First-principles data

When Mn₂CrSbS₆ (space group No. 15) is calculated with r2SCAN+rVV10, the site magnetic moment (max.) is 4.03 μB, the magnetization is 0.62 T, the abs(P(E_F)) is 96 % and the energetic preference for ferromagnetism over the lowest-lying alternative ordering is 13 meV per magnetic atom.

When the (11-20) surface of Ba3LaGaIr2O12 (space group R3m) is calculated with DFT (r2SCAN), the ionization potential is 5.3 eV.

We ran DFT (r2SCAN) on V₃Co₂Si (space group No. 227) and found that its volumetric mass density is 6.79 g/cc, its ΔE vs. competing phases is 80 meV per atom, its cohesive energy is 4.99 eV/atom and its density of states at the Fermi level is 0.81 per eV per atom.

When GaAlSbSe (space group No. 164) is calculated with r2SCAN+rVV10, the rigidity modulus is 21 GPa and the modulus of elasticity is 54 GPa.

When Ca₂Pt₂O₅ (space group No. 14) is calculated with DFT (r2SCAN), the theoretical bandgap energy is 1.6 eV.

When Cu₂RhO₂F (space group No. 63) is calculated with DFT (r2SCAN), the volume is 13 Å³ per atom.

When Ti₃SiO₈ (space group No. 34) is calculated with r2SCAN+U, the volumetric mass density is 4.32 g/cc and the ΔE vs. competing phases is 83 meV per atom.

We ran r2SCAN+rVV10 on Si2ON2 (space group Cmc21) and found that its magnetic moment is 0.0 μ_B/atom.

When Mg₂Ta₈V₃Be₃₆C₃₀ (space group No. 123) is calculated with DFT (PBEsol), the volume is 8 Å³ per atom.

We ran DFT (r2SCAN) on LaFeGeO5 (space group C2/c) (remark: not an altermagnet) and found that its current spin polarization along the optimal direction is 0.00 %, its largest altermagnetic splitting between spin-up and spin-down bands is 0.00 eV and its average AM spin splitting is 0.000 eV.

We ran DFT (r2SCAN) on CaCuMgVSe₄ (space group No. 160) (remark: the magnetic order is undecided) and found that its magnetic moment is 0.3 μ_B/atom.

When CdPd3Te4 (space group C2/m) is calculated with r2SCAN+rVV10, the magnetic moment is 0.0 μ_B/atom.

When TaCN₃ (space group No. 62) is calculated with r2SCAN+rVV10, the volume is 12 Å³ per atom.

We ran DFT (r2SCAN) on Ti₅NiSb₃ (space group No. 193) and found that its volume is 17 Å³ per atom.

We ran DFT (r2SCAN) on TiIr₂O₆ (space group No. 12) and found that its volumetric mass density is 9.31 g/cc, its ΔE vs. competing phases is 179 meV per atom, its cohesive energy is 5.56 eV/atom and its density of states at the Fermi level is 0.33 per eV per atom.

We ran r2SCAN+U on FeMoO₄ (iron(II) molybdate) (space group No. 18) and found that its magnetic moment is 0.0 μ_B/atom.